Relaxed structures from a DFT study of interstitial Ar in Zn4SeS3 (P-43m)

They can include metastable forms and reference structures, such as a clean host or a free molecule. Learned potentials proposed many of the starting structures, and made any amorphous part.

A periodic cell (ArS18Se6Zn24, charge +1, atomic moments summing to 0.7 μB), relaxed in r2SCAN with forces of up to 0.14 eV/Å left:
49
Lattice="-5.4591 -5.4591 5.4591 -5.4591 5.4591 5.4591 -5.4591 0 -10.9182" pbc="T T T"
Zn -6.874 1.397 -6.951
Se -5.494 -0.078 -5.584
S -8.235 -2.826 -5.547
S -8.196 2.678 -5.48
Zn -6.839 -1.545 -4.209
Zn -4.118 1.357 -4.162
Zn -9.573 -4.092 -4.074
Zn -9.313 1.189 -4.106
Ar -12.32 3.084 -3.124
S -10.927 -2.743 -2.776
S -2.784 0.022 -2.791
S -8.03 -0.203 -2.749
S -5.453 2.628 -2.725
S -10.179 2.049 -2.129
Zn -4.232 -1.41 -1.656
Zn -9.465 -1.504 -1.448
Zn -6.828 1.314 -1.405
Zn -9.326 4.04 -1.292
Zn -12.316 1.054 -1.142
S -8.165 -2.816 -0.04
Se -5.439 -0.061 -0.03
Se -0.073 -0.007 -0.041
Se -10.829 -0.264 0.138
S -8.059 2.645 0.096
Zn -2.237 -0.731 0.677
Zn -6.864 -1.454 1.34
Zn -4.239 1.576 1.318
Zn -9.453 1.296 1.401
Zn -6.858 4.116 1.419
Zn -12.353 -1.55 1.469
S -10.965 2.601 2.585
S -5.442 -2.743 2.668
S -13.665 -0.056 2.677
S -8.135 -0.074 2.726
S -2.96 0.199 2.675
S -5.526 2.793 2.754
Zn -6.861 -4.028 3.962
Zn -9.524 -1.436 4.005
Zn -4.125 -1.382 4.024
Zn -12.318 1.331 4.007
Zn -6.87 1.402 4.034
Zn -4.078 4.029 4.068
S -8.404 2.727 5.209
S -8.196 -2.738 5.413
Se -10.915 -0.046 5.412
Se -5.484 0.015 5.481
Zn -6.884 -1.424 6.84
Zn -9.538 1.368 6.802
S -8.194 -0.033 8.192

A periodic cell (ArS18Se6Zn24, charge +1, atomic moments summing to 0.7 μB), relaxed in r2SCAN with forces of up to 0.12 eV/Å left:
49
Lattice="-5.4591 -5.4591 5.4591 -5.4591 5.4591 5.4591 -5.4591 0 -10.9182" pbc="T T T"
Zn -6.86 1.381 -6.953
Se -5.465 -0.054 -5.578
S -8.283 -2.794 -5.5
S -8.157 2.695 -5.522
Se -10.949 0.049 -5.412
Zn -6.784 -1.558 -4.213
Zn -9.257 1.236 -4.123
Zn -9.595 -4.08 -4.046
Ar -12.379 2.806 -3.008
S -10.945 -2.736 -2.773
S -8.016 -0.234 -2.795
S -2.766 0.028 -2.787
S -5.465 2.643 -2.735
S -9.923 2.213 -2.175
Zn -4.202 -1.386 -1.624
Zn -9.475 -1.472 -1.476
Zn -6.834 -4.061 -1.447
Zn -6.863 1.308 -1.444
Zn -9.267 4.191 -1.34
Zn -12.646 0.908 -1.02
S -8.179 -2.782 -0.045
Se -5.459 -0.051 -0.044
Se -10.862 -0.175 0.05
S -8.044 2.675 0.07
Zn -2.103 -0.855 0.777
Zn -9.563 -4.078 1.312
Zn -6.874 -1.433 1.341
Zn -4.207 1.512 1.316
Zn -12.312 -1.513 1.429
Zn -9.449 1.334 1.355
Zn -6.839 4.116 1.427
S -13.59 0.036 2.637
S -10.911 2.621 2.595
S -5.469 -2.729 2.689
S -8.177 -0.072 2.707
S -2.914 0.131 2.68
S -5.552 2.719 2.728
Zn -6.87 -4.042 3.99
Zn -9.542 -1.437 4.009
Zn -4.156 -1.366 4.044
Zn -6.911 1.369 4.033
Zn -4.14 3.935 4.054
S -8.399 2.717 5.239
S -8.206 -2.743 5.414
Se -10.93 -0.034 5.406
Se -5.506 5.425 5.428
Zn -6.889 -1.428 6.827
Zn -9.592 1.38 6.809
S -8.3 -0.111 8.168

A periodic cell (ArS18Se6Zn24, charge +3, atomic moments summing to 0.7 μB), relaxed in r2SCAN with forces of up to 0.16 eV/Å left:
49
Lattice="-5.4591 -5.4591 5.4591 -5.4591 5.4591 5.4591 -5.4591 0 -10.9182" pbc="T T T"
Zn -6.922 1.42 -6.993
S -8.287 -2.719 -5.649
Se -5.539 0.011 -5.554
S -8.233 2.714 -5.527
Zn -9.169 0.935 -4.522
Zn -6.805 -1.622 -4.265
Zn -9.645 -3.945 -4.205
Ar -11.335 2.624 -3.092
S -8.142 -0.254 -2.909
S -11 -2.737 -2.817
S -5.506 2.722 -2.796
S -2.852 0.047 -2.74
Zn -6.787 1.185 -1.73
Zn -6.881 -3.976 -1.45
Zn -9.573 -1.487 -1.514
Zn -4.166 -1.389 -1.482
Zn -9.306 4.733 -1.488
S -8.936 2.518 -1.239
Zn -12.768 0.962 -1.146
S -8.269 -2.746 -0.077
Se -10.919 -0.058 -0.099
Se -0.061 -0.01 -0.067
Se -5.573 -0.025 -0.05
S -7.999 2.384 0.512
Zn -1.939 -1.004 0.939
Zn -9.577 -4.044 1.329
Zn -12.321 -1.457 1.314
Zn -6.978 -1.431 1.342
Zn -4.221 1.416 1.366
Zn -6.852 4.227 1.529
Zn -9.686 1.076 1.638
S -13.547 0.227 2.427
S -5.577 -2.772 2.625
S -10.918 2.7 2.646
S -2.883 0.03 2.697
S -5.588 2.693 2.724
S -8.238 -0.176 2.837
Zn -4.237 -1.432 3.905
Zn -6.936 -4.031 4.013
Zn -6.961 1.377 4.038
Zn -4.191 3.969 4.01
Zn -9.61 -1.511 4.131
Se -5.575 -0.058 5.399
Se -11.049 -0.033 5.377
S -8.356 2.692 5.368
S -8.276 -2.808 5.47
Zn -6.961 -1.454 6.81
Zn -9.658 1.362 6.799
S -8.35 -0.101 8.096

A periodic cell (ArS18Se6Zn24, charge +2), relaxed in r2SCAN:
49
Lattice="-5.4591 -5.4591 5.4591 -5.4591 5.4591 5.4591 -5.4591 0 -10.9182" pbc="T T T"
Zn -6.917 1.412 -6.974
S -8.282 -2.734 -5.653
Se -5.528 0.013 -5.544
S -8.228 2.724 -5.513
Zn -9.151 0.937 -4.496
Zn -6.792 -1.631 -4.265
Zn -9.641 -3.947 -4.192
Ar -11.388 2.607 -3.114
S -8.13 -0.294 -2.929
S -11 -2.735 -2.803
S -5.483 2.718 -2.799
S -2.84 0.047 -2.732
Zn -6.847 1.242 -1.72
Zn -9.559 -1.47 -1.506
Zn -4.174 -1.397 -1.486
Zn -9.34 4.651 -1.495
Zn -6.892 -3.996 -1.432
S -8.896 2.49 -1.331
Zn -12.747 0.945 -1.132
S -8.265 -2.745 -0.067
Se -10.904 -0.051 -0.074
Se -5.567 -0.029 -0.087
Se -0.071 -0.003 -0.062
S -7.996 2.392 0.524
Zn -1.963 -0.994 0.929
Zn -9.564 -4.043 1.342
Zn -12.308 -1.441 1.346
Zn -6.963 -1.4 1.329
Zn -4.253 1.42 1.337
Zn -6.907 4.189 1.491
Zn -9.629 1.18 1.611
S -13.572 0.221 2.449
S -5.57 -2.762 2.625
S -2.897 0.043 2.693
S -10.952 2.685 2.679
S -5.583 2.704 2.729
S -8.24 -0.165 2.83
Zn -4.228 -1.432 3.915
Zn -6.94 -4.023 4.005
Zn -6.951 1.367 4.021
Zn -4.197 3.965 4.023
Zn -9.605 -1.506 4.113
Se -5.564 -0.055 5.411
Se -11.044 -0.045 5.389
S -8.346 2.681 5.361
S -8.27 -2.797 5.47
Zn -6.958 -1.454 6.816
Zn -9.66 1.361 6.794
S -8.35 -0.102 8.106

A periodic cell (ArS18Se6Zn24, charge +1, atomic moments summing to 0.7 μB), relaxed in r2SCAN with forces of up to 0.19 eV/Å left:
49
Lattice="-5.4591 -5.4591 5.4591 -5.4591 5.4591 5.4591 -5.4591 0 -10.9182" pbc="T T T"
Zn -6.877 1.363 -6.966
S -8.298 -2.804 -5.551
Se -5.49 -0.06 -5.573
S -8.148 2.702 -5.545
Se -10.948 0.058 -5.404
Zn -6.74 -1.665 -4.256
Zn -9.16 1.165 -4.166
Zn -9.592 -4.066 -4.06
Zn -4.149 1.382 -4.124
Ar -12.066 2.745 -2.999
S -8.009 -0.388 -2.877
S -10.976 -2.756 -2.792
S -2.801 0.043 -2.749
S -5.525 2.657 -2.74
S -9.462 2.232 -2.122
Zn -9.496 -1.502 -1.508
Zn -4.232 -1.358 -1.55
Zn -7.091 1.368 -1.538
Zn -6.842 -4.032 -1.427
Zn -9.256 4.291 -1.328
Zn -12.716 0.885 -1.052
Se -5.582 0.013 -0.09
S -8.224 -2.787 -0.031
Se -10.86 -0.117 -0.029
S -8.063 2.745 0.19
Zn -2.039 -0.902 0.837
Zn -6.899 -1.426 1.332
Zn -4.248 1.467 1.305
Zn -12.298 -1.465 1.385
Zn -9.46 1.321 1.377
Zn -6.801 4.187 1.505
S -13.565 0.09 2.616
S -10.881 2.613 2.637
S -5.5 -2.726 2.681
S -8.209 -0.094 2.727
S -2.923 0.09 2.675
S -5.561 2.701 2.748
Zn -6.9 -4.018 4.002
Zn -9.582 -1.465 4.023
Zn -4.184 -1.377 4.026
Zn -6.94 1.355 4.041
Zn -4.147 3.93 4.052
S -8.387 2.729 5.287
S -8.236 -2.749 5.435
Se -10.934 -0.013 5.419
Se -5.505 5.44 5.411
Zn -6.901 -1.425 6.817
Zn -9.59 1.405 6.824
S -8.328 -0.116 8.139

A periodic cell (ArS36Se12Zn48), relaxed in r2SCAN:
97
Lattice="5.4591 10.9182 5.4591 5.4591 5.4591 -10.9182 -5.4591 10.9182 -5.4591" pbc="T T T"
Zn 1.208 17.974 -15.028
S 2.512 16.606 -13.692
S 2.769 21.784 -13.593
Zn 1.409 14.967 -12.345
Zn 4.078 23.219 -12.287
Zn 4.243 12.079 -12.107
S 2.787 13.594 -10.961
Se 0.048 16.338 -10.913
S 2.732 19.077 -10.897
Se 5.478 21.813 -10.895
Se 5.535 10.675 -10.683
Zn 1.464 12.258 -9.57
Zn -1.276 14.839 -9.569
Zn 4.074 14.943 -9.54
Zn 1.403 17.756 -9.488
Zn 4.054 20.413 -9.523
Zn 3.958 9.43 -9.403
S -2.721 10.962 -8.239
S 0.118 13.588 -8.218
S 5.461 13.615 -8.191
S 2.751 16.346 -8.194
S 8.16 16.403 -8.19
S -0.013 19.074 -8.172
S 5.456 19.086 -8.2
S 2.729 21.819 -8.2
S 5.472 24.571 -8.219
S 5.37 8.189 -8.064
S 2.692 10.891 -8.135
Zn 4.068 12.284 -6.852
Zn -1.335 12.353 -6.923
Zn 1.441 14.946 -6.851
Zn 6.851 14.962 -6.879
Zn 4.066 17.751 -6.866
Zn 9.464 17.835 -6.896
Zn 1.382 20.424 -6.868
Zn 6.855 20.433 -6.895
Zn 4.062 23.226 -6.896
Zn 4.032 6.777 -6.802
Zn 1.365 9.453 -6.838
Zn 6.863 9.508 -6.813
Se -0.016 5.504 -5.456
Se -0.016 10.912 -5.457
S -2.701 13.618 -5.476
S 8.19 13.644 -5.466
Se 0.027 16.331 -5.468
Se 5.453 16.348 -5.464
S 2.723 19.088 -5.476
S 8.142 19.103 -5.455
Se 5.457 21.829 -5.495
S 2.718 8.151 -5.44
Se 5.458 10.905 -5.429
S 2.731 13.597 -5.438
Zn -2.168 10.197 -4.732
Zn 6.867 12.317 -4.051
Zn -1.386 14.957 -4.063
Zn 4.05 14.951 -4.067
Zn 9.515 14.979 -4.082
Zn 1.401 17.744 -4.079
Zn 6.845 17.741 -4.071
Zn 4.049 20.434 -4.1
Zn 1.536 6.72 -4.024
Zn 4.056 9.477 -4.049
Zn 1.398 12.3 -4.01
Ar -1.472 8.553 -3.086
S 2.922 5.255 -2.77
S -0.024 19.062 -2.76
S 5.448 19.101 -2.762
S 0.004 2.758 -2.737
S -2.686 5.47 -2.704
S 2.734 10.885 -2.712
S 0.015 13.647 -2.715
S 5.455 13.64 -2.73
S 2.735 16.361 -2.74
S 8.179 16.358 -2.738
S 0.833 7.438 -2.018
Zn 1.265 20.518 -1.59
Zn 1.458 4.069 -1.42
Zn 4.019 6.816 -1.376
Zn -1.412 12.325 -1.433
Zn 4.057 12.302 -1.409
Zn 1.419 14.977 -1.392
Zn 6.819 14.995 -1.405
Zn 4.045 17.798 -1.439
Zn 1.534 9.451 -1.293
S 2.532 19.145 -0.231
Se -0.012 10.879 -0.063
S 8.203 13.656 -0.057
Se 5.478 10.933 0.003
S 2.733 13.637 -0.004
S 2.883 8.175 0.178
Zn 1.459 6.823 1.437
Zn 1.366 12.302 1.354
Zn 6.864 12.38 1.364
Zn 4.055 14.986 1.388
Zn 1.413 17.774 1.395
Zn 4.109 9.574 1.468
Se 5.41 10.964 5.409

A periodic cell (ArS36Se12Zn48, charge +2), relaxed in r2SCAN:
97
Lattice="5.4591 10.9182 5.4591 5.4591 5.4591 -10.9182 -5.4591 10.9182 -5.4591" pbc="T T T"
Zn 1.28 17.83 -14.985
S 2.639 16.451 -13.645
S 2.74 21.765 -13.617
Zn 1.347 14.968 -12.346
Zn 4.023 23.238 -12.327
Zn 3.644 11.88 -11.926
Se 5.464 10.808 -10.889
S 2.682 13.648 -10.904
Se -0.008 16.354 -10.918
Se 5.393 16.521 -10.877
S 2.704 19.112 -10.919
Se 5.431 21.843 -10.944
Zn -1.318 14.813 -9.591
Zn 4.014 9.45 -9.487
Zn 1.378 12.258 -9.489
Zn 4.088 14.936 -9.545
Zn 1.411 17.749 -9.545
Zn 6.869 17.886 -9.495
Zn 4.026 20.457 -9.541
Zn 6.774 23.264 -9.544
Zn 6.831 12.184 -9.424
S 2.719 5.502 -8.195
S 2.732 10.892 -8.178
S 0.041 13.591 -8.179
S 5.48 13.627 -8.226
S 2.752 16.356 -8.238
S 8.143 16.392 -8.23
S 0.017 19.085 -8.204
S 5.397 19.12 -8.202
S 2.708 21.843 -8.208
S 8.078 21.792 -8.218
S 5.418 24.578 -8.205
S 5.418 8.197 -8.148
Zn 1.382 9.488 -6.881
Zn -1.412 12.317 -6.897
Zn 4.08 12.297 -6.88
Zn 1.469 14.939 -6.916
Zn 6.843 14.977 -6.878
Zn -1.145 17.553 -6.932
Zn 4.032 17.767 -6.88
Zn 9.476 17.783 -6.88
Zn 1.404 20.428 -6.882
Zn 6.761 20.386 -6.855
Zn 4.032 23.225 -6.884
Zn 4.053 6.844 -6.845
Zn 6.836 9.505 -6.831
Se 0.018 10.932 -5.464
Se 5.479 10.949 -5.457
S 2.799 13.674 -5.508
S 8.177 13.665 -5.483
Se 5.454 16.391 -5.498
Se 10.868 16.388 -5.494
S 2.719 19.105 -5.475
S 8.152 19.105 -5.481
Se 5.43 21.839 -5.465
S 2.756 8.227 -5.431
S -2.741 13.605 -5.447
Se 0.129 16.262 -5.412
Se 0.054 5.582 -5.335
Zn -1.983 10.017 -4.593
Zn 4.108 9.539 -4.052
Zn 6.861 12.36 -4.057
Zn 1.39 12.464 -4.14
Zn -1.412 14.954 -4.079
Zn 4.08 15.021 -4.069
Zn 9.477 14.994 -4.072
Zn 1.437 17.777 -4.054
Zn 6.833 17.773 -4.086
Zn 4.034 20.432 -4.072
Zn 1.835 6.673 -4.043
Ar -0.864 8.123 -3.1
S 2.888 11.189 -2.868
S -0.113 19.079 -2.849
S 2.695 21.842 -2.76
S 2.903 5.223 -2.684
S 0.016 13.685 -2.732
S 5.528 13.768 -2.734
S 2.769 16.403 -2.706
S 5.45 19.113 -2.745
Zn 1.237 20.464 -1.563
S 1.49 8.011 -1.539
Zn 1.459 10.228 -1.49
Zn 1.394 3.957 -1.418
Zn -1.432 12.415 -1.443
Zn 4.151 12.504 -1.398
Zn 1.417 15.024 -1.401
Zn 6.869 15.081 -1.352
Zn 4.091 17.806 -1.386
S 2.559 19.127 -0.157
Se 5.432 10.937 -0.071
S 2.869 7.843 0.008
S 8.161 13.633 -0.039
S 2.748 13.716 0.007
Zn 4.044 9.623 1.364
Zn 6.835 12.314 1.358
Zn 4.083 15.012 1.413
S 5.434 13.623 2.703

A periodic cell (ArS36Se12Zn48, charge -1, atomic moments summing to 0.6 μB), relaxed in r2SCAN:
97
Lattice="5.4591 10.9182 5.4591 5.4591 5.4591 -10.9182 -5.4591 10.9182 -5.4591" pbc="T T T"
Zn 1.248 17.937 -15.029
S 0.028 13.668 -13.675
S 2.501 16.673 -13.563
S 2.756 21.807 -13.58
Zn 1.416 15.018 -12.322
Zn 4.046 17.829 -12.311
Zn 4.217 12.148 -12.149
Se 0.01 10.941 -10.932
S 2.77 13.617 -10.948
Se 0.016 16.336 -10.862
S 2.72 19.115 -10.852
Se 5.442 21.797 -10.891
Se 5.507 10.726 -10.716
Zn 1.455 12.302 -9.532
Zn -1.294 14.831 -9.508
Zn 4.077 14.95 -9.545
Zn 1.401 17.759 -9.474
Zn 4.04 20.434 -9.476
Zn 3.975 9.452 -9.411
S -2.717 10.972 -8.255
S 2.736 5.469 -8.177
S 0.002 8.208 -8.2
S 0.079 13.568 -8.152
S 5.465 13.622 -8.192
S 2.76 16.348 -8.18
S 8.154 16.407 -8.199
S 5.462 19.106 -8.178
S 2.718 21.839 -8.164
S 5.382 8.207 -8.083
S 2.702 10.908 -8.147
S -0.014 19.081 -8.147
Zn 4.068 12.29 -6.853
Zn 6.851 14.967 -6.878
Zn 9.45 17.84 -6.897
Zn 6.865 20.465 -6.872
Zn 4.079 23.25 -6.89
Zn 4.061 6.814 -6.78
Zn 1.378 9.505 -6.811
Zn 6.856 9.511 -6.807
Zn -1.372 12.285 -6.809
Zn 1.429 14.953 -6.835
Zn 4.072 17.76 -6.847
Zn 1.379 20.427 -6.835
Se 0.003 5.499 -5.451
S 8.181 13.643 -5.458
S -2.713 13.685 -5.452
Se 10.816 16.44 -5.491
S 2.737 19.102 -5.454
S 2.753 24.575 -5.495
S 2.737 8.178 -5.428
Se 0.023 10.876 -5.385
Se 5.456 10.918 -5.416
S 2.748 13.613 -5.445
Se 0.032 16.362 -5.446
Se 5.467 16.358 -5.449
S 8.146 19.123 -5.447
Zn -2.389 10.396 -4.901
Zn 4.067 14.942 -4.072
Zn 9.505 14.985 -4.067
Zn 4.064 20.458 -4.078
Zn 1.538 6.747 -4.037
Zn 4.063 9.504 -4.018
Zn 1.406 12.303 -4.03
Zn 6.864 12.324 -4.038
Zn -1.384 14.985 -4.036
Zn 1.41 17.773 -4.038
Zn 6.854 17.773 -4.047
Ar -1.538 8.67 -3.157
S 2.747 16.336 -2.756
S 0.001 2.76 -2.732
S 2.894 5.282 -2.748
S -2.694 5.489 -2.699
S 2.751 10.92 -2.688
S 0.021 13.657 -2.713
S 5.473 13.659 -2.707
S -0.002 19.104 -2.726
S 0.78 7.506 -2.068
Zn 1.339 20.545 -1.482
Zn 1.434 4.087 -1.405
Zn 4.013 6.819 -1.363
Zn 4.074 12.33 -1.378
Zn 1.414 14.992 -1.393
Zn 6.858 15.012 -1.384
Zn -1.372 17.776 -1.372
Zn 4.056 17.776 -1.449
Zn 1.531 9.48 -1.31
S 2.538 19.005 -0.26
Se -0.004 10.899 -0.052
Se 5.47 10.939 0.025
S 2.737 13.663 0.012
S 2.865 8.184 0.171
Zn 1.454 6.826 1.425
Zn 1.364 12.32 1.359
Zn 6.867 12.376 1.375
Zn 4.064 15.012 1.408
Zn 1.408 17.769 1.354
Zn 4.107 9.561 1.477

A periodic cell (ArS36Se12Zn48, charge +1, atomic moments summing to 0.7 μB), relaxed in r2SCAN:
97
Lattice="5.4591 10.9182 5.4591 5.4591 5.4591 -10.9182 -5.4591 10.9182 -5.4591" pbc="T T T"
Zn 1.337 17.748 -14.979
S 2.547 16.192 -13.621
Zn 4.037 12.328 -12.328
Zn 1.243 14.802 -12.277
Zn 3.417 17.191 -11.747
S 2.744 8.201 -10.939
Se 0.02 10.937 -10.917
Se 5.449 10.938 -10.926
S 2.733 13.649 -10.894
Se -0.018 16.351 -10.889
S 2.586 19.084 -10.759
Zn 4.057 9.515 -9.537
Zn 1.412 12.317 -9.498
Zn -1.424 14.962 -9.507
Zn 4.09 14.972 -9.496
Zn 6.874 17.806 -9.493
Zn 4.085 20.411 -9.5
Zn 1.29 17.727 -9.375
S 2.746 5.46 -8.193
S 5.456 8.184 -8.189
S 0.078 8.262 -8.191
S -2.696 10.928 -8.173
S 2.755 10.925 -8.193
S 8.143 10.975 -8.216
S 0.013 13.658 -8.182
S 5.512 13.687 -8.214
S 2.755 16.375 -8.177
S 5.475 19.108 -8.176
S 2.734 21.814 -8.203
S 5.384 24.481 -8.226
Zn 4.164 12.292 -6.959
Zn 4.062 6.842 -6.85
Zn 6.833 9.505 -6.858
Zn -1.36 12.329 -6.853
Zn 1.444 14.941 -6.878
Zn 6.911 14.99 -6.862
Zn 6.871 20.461 -6.861
Zn 1.421 9.575 -6.824
Zn 4.088 17.775 -6.839
Zn 1.438 20.433 -6.842
Zn 4.019 23.198 -6.842
S 2.907 13.667 -5.596
Se 0.069 16.49 -5.579
S 2.728 2.729 -5.457
Se 0.031 5.48 -5.456
S 2.746 8.198 -5.464
Se 5.49 10.931 -5.474
S -2.793 13.649 -5.529
S 8.204 13.623 -5.48
Se 5.527 16.401 -5.472
S 2.773 19.122 -5.457
S -2.715 8.209 -5.448
Se 0.022 10.975 -5.382
Zn -1.726 15.41 -4.522
Zn 1.687 12.251 -4.161
Zn 1.43 6.867 -4.064
Zn 4.1 9.505 -4.098
Zn 6.877 12.321 -4.052
Zn 4.132 15.007 -4.085
Zn 9.503 14.967 -4.075
Zn 6.894 17.799 -4.055
Zn 4.093 20.46 -4.055
Zn -1.386 9.51 -4.02
Zn 1.454 17.803 -4.043
S 0.991 14.196 -3.244
S 2.735 5.47 -2.724
S 0.013 8.178 -2.727
S 5.443 8.237 -2.701
S 2.819 10.874 -2.714
S 5.481 13.658 -2.733
S 2.916 16.527 -2.743
S 0.028 19.108 -2.739
Ar -1.484 13.45 -2.616
Zn 1.347 4.086 -1.454
Zn 4.032 6.933 -1.446
Zn 1.402 9.52 -1.443
Zn 4.113 12.316 -1.391
Zn 6.873 14.993 -1.399
Zn -1.364 17.778 -1.429
Zn 4.177 17.901 -1.366
Zn 1.424 20.442 -1.41
Zn 1.696 15.098 -1.298
Se 0.016 16.316 -0.058
S 2.734 8.23 -0.013
Se 0.021 10.94 -0.009
Se 5.505 10.915 0.007
S 2.816 13.626 0.056
Zn 1.381 6.926 1.352
Zn 4.098 9.528 1.391
Zn 6.883 12.316 1.412
Zn 4.102 15.002 1.416
Zn 1.391 17.754 1.362
S 2.748 10.916 2.701
S 5.463 13.64 2.717
S 2.732 16.389 2.712
Zn 4.052 12.323 4.035
Se 5.443 10.903 5.433

A periodic cell (ArS36Se12Zn48, charge +3, atomic moments summing to 0.7 μB), relaxed in r2SCAN:
97
Lattice="5.4591 10.9182 5.4591 5.4591 5.4591 -10.9182 -5.4591 10.9182 -5.4591" pbc="T T T"
Zn 1.347 17.836 -14.976
S 2.691 16.436 -13.627
S 2.775 21.716 -13.51
Zn 1.375 14.968 -12.343
Zn 4.075 23.228 -12.257
Zn 3.668 11.906 -11.909
Se 5.456 5.478 -10.914
S 2.715 8.207 -10.898
S 2.687 13.652 -10.888
Se 0.003 16.363 -10.927
Se 5.428 16.429 -10.898
S 2.758 19.073 -10.882
Se 5.481 21.833 -10.889
Zn -1.312 14.818 -9.624
Zn 4.042 9.479 -9.483
Zn 1.367 12.264 -9.485
Zn 4.067 14.919 -9.499
Zn 1.445 17.724 -9.546
Zn 6.855 17.845 -9.482
Zn 4.057 20.45 -9.511
Zn 6.829 23.257 -9.493
Zn 6.724 12.068 -9.181
S 2.738 5.474 -8.193
S 5.46 8.21 -8.162
S 2.729 10.905 -8.181
S 0.025 13.621 -8.185
S 2.759 16.364 -8.214
S 0.063 19.129 -8.243
S 5.424 19.107 -8.178
S 2.724 21.835 -8.2
S 8.146 21.792 -8.197
S 5.448 24.572 -8.187
S 5.445 13.651 -8.132
S 8.155 16.429 -8.142
Zn 4.094 6.842 -6.904
Zn 1.388 9.5 -6.899
Zn -1.409 12.321 -6.903
Zn 1.407 15.002 -6.912
Zn 4.045 17.764 -6.856
Zn 4.058 23.213 -6.887
Zn 6.859 9.45 -6.766
Zn 4.013 12.302 -6.836
Zn 6.861 14.992 -6.807
Zn 9.502 17.807 -6.813
Zn 1.44 20.442 -6.85
Zn 6.805 20.389 -6.842
S 2.766 8.216 -5.478
Se 0.036 10.947 -5.487
Se 5.474 10.946 -5.473
S -2.724 13.629 -5.465
S 2.739 13.73 -5.51
S 8.199 13.658 -5.454
Se -0.011 16.387 -5.473
Se 5.46 16.409 -5.456
S 2.729 19.104 -5.467
Se 5.448 21.832 -5.467
Zn 1.815 6.44 -4.485
Zn -1.851 9.946 -4.488
Zn 4.123 9.53 -4.087
Zn 6.88 12.323 -4.063
Zn 1.37 12.478 -4.149
Zn -1.423 14.973 -4.076
Zn 4.064 15.026 -4.071
Zn 9.518 14.989 -4.063
Zn 1.402 17.806 -4.074
Zn 6.866 17.779 -4.052
Zn 4.047 20.436 -4.08
Ar -0.376 8.107 -2.99
S 2.881 11.174 -2.935
S 2.784 5.265 -2.815
S 5.493 13.704 -2.786
S 5.459 19.123 -2.754
S 2.72 21.831 -2.75
S 0.017 13.7 -2.743
S 2.719 16.4 -2.749
S 0.005 19.089 -2.701
Zn 4.255 6.664 -1.718
Zn 4.059 17.808 -1.467
Zn 1.389 3.948 -1.424
Zn 1.662 10.236 -1.381
Zn -1.384 12.397 -1.439
Zn 4.13 12.466 -1.415
Zn 1.417 15.021 -1.398
Zn 6.871 14.975 -1.444
Zn 1.356 20.465 -1.437
S 2.094 8.019 -1.182
Se 5.428 10.924 -0.056
S 8.168 13.61 -0.05
S 2.672 19.092 -0.059
Se 0.056 5.398 0.034
S 2.724 13.667 -0.003
Se 5.407 16.355 -0.039
S 2.955 7.902 0.616
Zn 6.861 12.293 1.361
Zn 4.066 14.936 1.423
Zn 4.195 9.711 1.587
S 5.449 13.604 2.71

A periodic cell (ArS36Se12Zn48, charge -2), relaxed in r2SCAN:
97
Lattice="5.4591 10.9182 5.4591 5.4591 5.4591 -10.9182 -5.4591 10.9182 -5.4591" pbc="T T T"
S 2.737 10.949 -13.624
S 3.293 15.752 -13.078
Zn 4.072 12.354 -12.283
Zn 1.423 14.856 -12.284
Zn 4.07 23.237 -12.284
Se -0.016 10.947 -10.889
Se 5.464 10.918 -10.912
Se 0.053 16.365 -10.949
S 2.743 13.547 -10.792
S 2.743 19.12 -10.796
Zn 3.996 9.549 -9.561
Zn 4.148 15.02 -9.603
Zn 1.421 12.271 -9.453
Zn -1.336 14.976 -9.543
Zn 1.429 17.758 -9.493
Zn 4.081 20.431 -9.473
S 0.016 8.198 -8.185
S 5.299 8.256 -8.212
S 2.733 10.902 -8.151
S 5.467 13.639 -8.202
S 0.054 13.66 -8.202
S 2.783 16.367 -8.193
S 0.02 19.098 -8.173
S 5.5 19.119 -8.168
S 2.735 21.84 -8.152
S 5.429 24.556 -8.202
S -2.744 10.921 -8.14
Zn 4.082 6.814 -6.896
Zn 4.098 12.304 -6.869
Zn -1.343 12.365 -6.868
Zn 6.872 14.946 -6.875
Zn 1.463 14.978 -6.873
Zn 4.096 17.777 -6.869
Zn 9.419 17.78 -6.915
Zn 6.917 9.436 -6.848
Zn 1.44 9.495 -6.834
Zn 1.415 20.422 -6.839
Zn 6.838 20.485 -6.847
Zn 4.052 23.261 -6.846
S -2.551 13.998 -5.687
Se 10.598 16.286 -5.568
Se 0.015 5.465 -5.458
S 2.78 8.16 -5.476
Se 5.465 10.876 -5.472
S 2.771 13.629 -5.476
Se 0.099 16.425 -5.497
Se 5.484 16.365 -5.461
S 2.78 19.12 -5.451
S 8.14 19.13 -5.485
S 2.726 2.737 -5.432
Se 0.055 10.884 -5.441
S 8.114 13.565 -5.446
Ar -3.044 11.192 -4.815
Zn 1.511 6.808 -4.105
Zn 4.078 9.495 -4.052
Zn 9.42 14.93 -4.075
Zn 4.082 14.953 -4.073
Zn 1.469 17.771 -4.069
Zn 6.869 17.779 -4.056
Zn -1.231 9.3 -3.989
Zn 6.821 12.248 -4.04
Zn 1.457 12.297 -4.047
Zn -1.244 15.053 -4.018
Zn 4.056 20.468 -4.024
Zn -3.43 13.412 -3.529
S 2.814 5.468 -2.789
S -0.002 19.039 -2.775
S 0.191 8.027 -2.686
S 2.753 10.878 -2.71
S 5.451 13.616 -2.716
S 0.135 13.669 -2.739
S -2.699 16.414 -2.717
S 2.775 16.367 -2.738
S 8.148 16.352 -2.711
Zn -1.914 12.593 -1.914
Zn 1.37 4.158 -1.507
Zn 4.079 6.855 -1.391
Zn 4.045 12.294 -1.378
Zn 1.454 14.966 -1.377
Zn 6.835 14.953 -1.387
Zn 4.069 17.771 -1.418
Zn 1.235 20.43 -1.391
Zn 1.352 9.555 -1.319
S 2.745 8.17 -0.004
Se 5.472 10.909 0.022
Se -0.013 11.039 -0.042
S 2.764 13.652 0.036
Se 0.02 16.364 0.015
S 2.739 19.071 -0.032
Zn 1.421 6.857 1.409
Zn 4.05 9.492 1.399
Zn 1.383 12.275 1.378
Zn 6.862 12.317 1.437
Zn 4.059 15.011 1.413
Zn 1.412 17.792 1.397
S 2.694 10.883 2.68
S 5.434 13.661 2.729
